Simulation summary

We ran PET-OMat-S (machine-learned potential) on S₈V₉ (P1) and found that its wavenumber of the lowest-lying optical phonon at the Brillouin zone centre (negative if imaginary) is 123.0 cm^-1. We ran MACE-MPA-0+D3(BJ) (machine-learned potential) on MgZnGeO4 (Cm) and found that its wavenumber of the lowest-lying optical phonon at the Brillouin zone centre (negative if imaginary) is 107.0 cm^-1.